First-principles data

Crystal; System; Theory; Remark; Most stable defect charge state with the Fermi energy at the amorphous InGa₃Zn₂O₈ valence-band edge [e]; Stable charge state at the CBM of amorphous InGa₃Zn₂O₈ [e]
N substituting for O near the a-Al₂O₃/a-InGa₃Zn₂O₈ interface; at a depth of 1.8 Å in amorphous Al₂O₃ from interface 1, with 2 Al and 1 Ga nearest neighbors; HISS; "one site in one model; shallow levels aren't counted; includes a wider rearrangement of the stack; a more oxidized form may be more stable"; 3; -1